When BGaN4Sb2 (Pmm2) is calculated with rev-vdW-DF2, the ρ is 5.460 g/cc, the mean nearest-neighbour distance is 1.763 Å, the cell length a is 3.049 Å, the unit cell dimension b is 6.059 Å, the c-axis length is 6.257 Å and the average Sb-site bond length (3 nearest neighbors) is 2.183 Å.